{"compound": "H-loss channel forming PH2PH⁻ in DEA to gaseous P2H4", "system": "parent molecule: diphosphane", "method": "ωB97M-V//ωB97X-D3(BJ)", "remark": "not checked against measurements", "0 K thermochemical limit for the reaction [eV]": 1.79}
{"compound": "the reaction SiCl3I* → SiCl2I* + Cl* on Si-terminated NiSi2(111)", "method": "RPBE//rev-vdW-DF2", "transition-state energy referenced to the vapour-phase reactant [eV]": 1.32}
{"compound": "gaseous SH⁺", "system": "triplet, cation of: sulfanyl radical", "method": "ωB97X-D3(BJ)", "distance between the sulfur and hydrogen atoms [Å]": 1.365}
{"compound": "reaction Rh(cyclo[CH2CHCHCHCHCH])(EtCp)* → Rh(EtCp)* + cyclo[CH2CHCHCHCHCH]* on Rh(211)", "method": "harmonic transition-state theory on optB88-vdW//rev-vdW-DF2", "remark": "the same calculation in rev-vdW-DF2 missed its lab check on barriers; a bond is so stretched that an adsorbate may be little more than its pieces", "lg(k_fwd/s⁻¹) at 200 °C": 10.2, "lg(k_fwd/s⁻¹) at 300 °C": 10.7, "lg(k_fwd/s⁻¹) at 400 °C": 11.0}
{"compound": "amorphous In-Ga-Zn oxide (In:Ga:Zn = 1:2:1)", "system": "O atom (bonded to 1 Ga and 3 Zn; 3.90 Å from the defect) at an O vacancy (charge +2; the missing O was bonded to 1 In and 2 Ga; nearest metals In at 1.8 Å, Ga at 2.1 Å, Ga at 2.9 Å, Zn at 3.2 Å and Ga at 3.3 Å)", "method": "HSE06 on r²SCAN geometries", "remark": "such values missed their lab check; a learned potential made the glass", "¹⁷O quadrupole coupling constant (C_Q) [MHz]": -4.09}
{"compound": "gas-phase reaction Nb(vinyl)Cl4 → NbCl4 + vinyl", "method": "ωB97M(2)//PBE0-D3(BJ)", "remark": "not checked against measurements", "bond dissociation enthalpy (BDE) at 298 K [kJ/mol]": 202.5}
{"compound": "gas-phase insertion MoH2Cp2 + SiF2 → MoH(SiHF2)Cp2", "method": "transition-state theory with Eckart tunneling on PW6B95-D3(BJ)//ωB97X-D3(BJ)", "remark": "the same calculation in ωB97M-V missed its lab check on rates; part of the path wasn't followed, so the barrier may be higher; may be far slower at low pressure", "log10(k_∞/cm³ molecule⁻¹ s⁻¹) at 100 °C": -16.9, "log10(k_∞/cm³ molecule⁻¹ s⁻¹) at 200 °C": -16.4, "log10(k_∞/cm³ molecule⁻¹ s⁻¹) at 300 °C": -16.0, "log10(k_∞/cm³ molecule⁻¹ s⁻¹) at 400 °C": -15.7}
{"compound": "Si", "system": "Co at an interstitial site, charge +1, spin 1, about Td symmetry, nucleus: Si with 4 Si at 2.35 to 2.36 Å, 4.78 Å from the atom with the most spin, mean of 4 alike", "method": "r²SCAN on HSE06 geometries", "spin-up minus spin-down electron count in the atom's Voronoi cell [electrons]": -0.002}
{"compound": "Al2MgO4 spinel", "space_group": "Fd-3m, no. 227", "system": "Cl at an interstitial site", "method": "r2SCAN", "remark": "the guest may have taken a host atom's site", "shortest Cl–Al separation, defect charge 0 [Å]": 2.29, "shortest Cl–Al separation, defect charge -1 [Å]": 2.30}
{"compound": "β-Si3N4(0001) surface with 6.0 NH2 groups and 6.0 NH groups per nm²", "system": "etch step (*N)2(*NH)Si(OH) + H2O(g) → (*N)2Si(OH)2···*NH2 (H2O adding across the Si-N back bond (to *NH)), 1.50 nm² cell", "method": "transition-state theory on RPBE//r²SCAN+rVV10", "remark": "r2SCAN+rVV10 missed its lab check on barriers", "log10 of the rate of passage through the TS in s⁻¹ per free site from the gas-phase reactant at 1 Torr and 25 °C": -34.7, "log10 of the rate of passage through the TS in s⁻¹ per free site from the gas-phase reactant at 1 Torr and 250 °C": -19.0, "log10 of the rate of passage through the TS in s⁻¹ per free site from the gas-phase reactant at 1 Torr and 600 °C": -10.5, "log base 10 of the per-second reaction rate constant of the adsorbed species at 25 °C": -28.0, "log base 10 of the per-second reaction rate constant of the adsorbed species at 250 °C": -11.0}
{"compound": "amorphous oxide with a metal composition of In:Ga:Zn = 10:1:1", "system": "In atom (with a share of the trapped electrons; neighbours O at 2.16, 2.17, 2.18, 2.23 and 2.33 Å; nearest metal In at 3.15 Å; 2.03 Å from the defect) at an O vacancy (charge 0; the missing O was bonded to 3 In; nearest metals In at 1.9 Å, In at 2.0 Å, In at 2.3 Å, In at 3.5 Å and In at 3.8 Å)", "method": "r2SCAN", "remark": "not checked against measurements; a learned potential made the glass; it may ionize in a larger cell; with the core hole its sign may differ", "ΔE_B(In 1s, initial state) with respect to the pristine-film In average [eV]": 0.17, "initial-state In 1s core-level binding energy shift relative to the same atom in the defect-free structure [eV]": 0.60}
{"compound": "amorphous In-Ga-Zn oxide (In:Ga:Zn = 4:2:3)", "system": "Zn atom (bonded to 4 O at 1.90 to 2.09 Å), defect-free, quenched sample 5", "method": "LAK on r²SCAN geometries", "remark": "such values missed their lab check; a learned potential made the glass", "⁶⁷Zn C_Q [MHz]": -32.7}